Calculated properties

Ge (germanium) in #227, Ge-site Bi at a perfect (undissociated) screw dislocation, Burgers vector 1/2⟨110⟩, line along ⟨110⟩, core structure: glide set, reconstructed with a double period, one defect per 16.1 Å of line / r2SCAN meta-GGA / dNN(Bi), bulk, q = +1: 2.70 Å / Löwdin charge of Bi in the bulk, charge state +1: 0.35 e
interstitial Bi in amorphous La2O3, charge +5, mean over cells' lowest sites / r2SCAN meta-GGA (remark: this method missed its lab check; a learned potential made the glass; charge or spin leaves the guest in some cells) / distance from Bi to its nearest neighbor: 2.07 Å